r2SCAN with HSE06 band edges gives Cl on O's site in Sc6WO12 [R-3] (site 18f at 0.02 0.18 0.88, in the growth that favours it most) (remark: further charges may be stable) a charge-state +1 formation energy (E<sub>F</sub> at the VB maximum) of -1.37 eV.